Simulation summary

compound; case; theory; remark; result
surface reaction H₂O(ads) → OH(ads) + H(ads) on Cp-covered Mo(110) (2.3 Cp nm⁻²); surface cell area 1.75 nm²; harmonic transition-state theory on RPBE//rev-vdW-DF2; any barrier to entering the layer is left out; log10 of the reaction probability per collision from the gas (300 °C, if the layer doesn't block it) -5.3
the reaction SiBrI3* → SiI3* + Br* on Si-terminated C54-TiSi2(111); -; harmonic transition-state theory on RPBE//rev-vdW-DF2; "only an estimate, as no saddle converged; the reactant is unbound in this method, so this means little"; "log10 of the forward rate constant in s⁻¹ (200 °C) 11.0; log10 of the forward rate constant in s⁻¹ (300 °C) 11.2; log10 of the forward rate constant in s⁻¹ (400 °C) 11.4"